Formula; Symmetry; Case; Functional; Atomic magnetic moment of carbon [Bohr magnetons]
cubic cobalt metal (Co); Fm3̄m; complex formed by two interstitial carbon atoms, 108-site supercell, 3.72 Å apart, sharing 1 host neighbour, each C beside 6 Co; DFT (r2SCAN); 0.11